Computed values

## Pt2PdB (platinum palladium boride) in Cmcm, #63, (100) slab, 6.7 Å slab
HSE results
remark: doubtful: it includes the strain energy of another functional's geometry
surface energy γ: 1.5 J/m²

## Pb5STe4 in C2/m, #12, (010) slab, 9.0 Å slab
rev-vdW-DF2 results
remark: doubtful: it includes the strain energy of another functional's geometry
surface energy γ: 0.4 J/m²

## SrRhAs (strontium rhodium arsenide) in P2_13, #198, (001) slab, 6.5 Å slab
r²SCAN results
surface energy γ: 1.1 J/m²

## Hf-Ti-Pd compound HfTi3Pd2 in P4mm, #99, (110) slab, 6.6 Å slab
HSE results
remark: doubtful: it includes the strain energy of another functional's geometry
surface energy γ: 2.1 J/m²

## VCoAs (vanadium cobalt arsenide) in Pnma, #62, (001) slab, 13.7 Å slab
PET-OMat-S (machine-learned potential) results
surface energy γ: 1.9 J/m²

## Cs2Pt2NiSe4 (cesium platinum nickel selenide) in Fmmm, #69, (110) slab, 11.3 Å slab
PBEsol+U results
remark: doubtful: it includes the strain energy of another functional's geometry
surface energy γ: 0.8 J/m²

## Co-Ni-Al compound Co2Ni3Al2 in C2/m, #12, (100) slab, 11.2 Å slab
HSE results
remark: doubtful: it includes the strain energy of another functional's geometry
surface energy γ: 2.0 J/m²

## Cs-Ga compound Cs2Ga3 in I4/mmm, #139, (101) slab, 17.3 Å slab
WC results
remark: doubtful: it includes the strain energy of another functional's geometry
surface energy γ: 0.1 J/m²

## DyCu2Si2 (dysprosium copper silicide) in I4/mmm, #139, (100) slab, 3.9 Å slab
SevenNet-l3i5 (machine-learned potential) results
surface energy γ: 1.5 J/m²

## Sn2Pb3S4Se in I4mm, #107, (110) slab, 11.7 Å slab
r²SCAN results
remark: doubtful: it includes the strain energy of another functional's geometry
surface energy γ: 0.1 J/m²

## V3W2Mo3 in Immm, (010) surface, 8.7 Å film
r²SCAN results
surface energy γ: 3.1 J/m²

## Tl2CrF6 (thallium chromium fluoride) in P-3m1, #164, (11-20) slab, 8.7 Å slab
r²SCAN results
surface energy γ: 0.2 J/m²

## PbNbF6 (lead niobium fluoride) in Fm-3m, #225, (001) slab, 8.8 Å slab
GGA-PBEsol results
surface energy γ: 0.1 J/m²

## V-Au compound VAu3 in P4/nmm, #129, (110) slab, 11.0 Å slab
r²SCAN results
surface energy γ: 1.3 J/m²

## CaZnGe (calcium zinc germanide) in P6_3/mmc, #194, (11-20) slab, 8.5 Å slab
r²SCAN+SOC results
remark: doubtful: it includes the strain energy of another functional's geometry
surface energy γ: 1.1 J/m²

## SrMgPdGe2 (strontium magnesium palladium germanide) in I-4m2, #119, (100) slab, 4.3 Å slab
HSE12s results
remark: doubtful: it includes the strain energy of another functional's geometry
surface energy γ: 0.9 J/m²

## SrCeI4 in C2/c, (100) surface, 8.3 Å film
LDA results
remark: doubtful: it includes the strain energy of another functional's geometry
surface energy γ: 0.4 J/m²

## Sr2P (strontium phosphide) in Fd-3m, #227, (001) slab, 9.3 Å slab
optB88-vdW results
remark: doubtful: it includes the strain energy of another functional's geometry
surface energy γ: 0.5 J/m²

## Nb-W-Mo compound NbW4Mo in P3m1, #156, (11-20) slab, 9.0 Å slab
PET-OMAD-S (machine-learned potential) results
surface energy γ: 3.2 J/m²

## Nb2PdSi2 (niobium palladium silicide) in P4/mbm, #127, (100) slab, 12.8 Å slab
HSE results
remark: doubtful: it includes the strain energy of another functional's geometry
surface energy γ: 2.5 J/m²

## Rb2CaSn2Se4 (rubidium calcium tin selenide) in C2/m, #12, (010) slab, 4.2 Å slab
BEEF-vdW results
remark: doubtful: it includes the strain energy of another functional's geometry
surface energy γ: 0.3 J/m²

## TiRh2Al in I4/mmm, (100) surface, 6.2 Å film
HSE results
remark: doubtful: it includes the strain energy of another functional's geometry
surface energy γ: 2.5 J/m²

## SrIrCoB2 (strontium iridium cobalt boride) in I-4m2, #119, (100) slab, 7.5 Å slab
PET-OMat-S (machine-learned potential) results
surface energy γ: 1.8 J/m²

## Mg-Zn-Al compound Mg3ZnAl in C2/m, #12, (110) slab, 16.7 Å slab
r²SCAN-L results
remark: doubtful: it includes the strain energy of another functional's geometry
surface energy γ: 0.7 J/m²

## CdSnO2 (cadmium tin oxide) in P2_1/m, #11, (110) slab, 8.3 Å slab
PET-OMAD-S (machine-learned potential) results
surface energy γ: 0.4 J/m²

## Ca2BiF (calcium bismuth fluoride) in P2_1/c, #14, (001) slab, 3.4 Å slab
GGA-PBEsol results
surface energy γ: 0.5 J/m²

## SrRhCoAs2 (strontium rhodium cobalt arsenide) in I-4m2, #119, (100) slab, 3.9 Å slab
GGA-PBEsol results
surface energy γ: 1.1 J/m²

## CdZn2STe2 in I-4m2, (100) surface, 8.4 Å film
PET-OMAD-S (machine-learned potential) results
surface energy γ: 0.3 J/m²

## Ti-Al compound TiAl2 in P6_3/mmc, #194, (10-10) slab, 8.8 Å slab
EAM (force field) results
surface energy γ: 1.0 J/m²

## La-Pd-Al compound La2PdAl6 in P-3m1, #164, (10-10) slab, 15.7 Å slab
r²SCAN+SOC results
remark: doubtful: it includes the strain energy of another functional's geometry
surface energy γ: 1.0 J/m²

## Co3Ga2Ge2 (cobalt gallium germanide) in Immm, #71, (100) slab, 5.8 Å slab
HSE results
remark: doubtful: it includes the strain energy of another functional's geometry
surface energy γ: 1.5 J/m²

## Nb2Ru6B in Fm-3m, (111) surface, 9.1 Å film
GGA-PBEsol results
surface energy γ: 3.0 J/m²